Compound	Space group	Theory	Calculated E_gap [eV]	observed
TaIrSi	Pnma, No. 62	HSE06	0.00	-
SrHg2Cl6	C2/m	HSE06	3.44	-
MgTi4S8	R-3m, No. 166	HSE06	0.00	-
BaRu2Ge2B	P4/mmm	r²SCAN	0.00	-
MnGa2Te3S	P1, No. 1	HSE06	2.07	-
paracostibite cobalt antimony sulfide	-	GW (G₀W₀@r2SCAN)	0.87	band gap = 0.69 eV (undoped, from high-temperature resistivity, Arrhenius fit of resistivity)
Ca2Si (dicalcium silicide)	P63/mmc, No. 194	HSE06	0.00	Ca2Si (Pnma): band gap = 0.9 eV (298 K, from conductivity slope or optical absorption edge, not stated which)
C16H12FeN8	C2/c, No. 15	r2SCAN+rVV10	2.09	-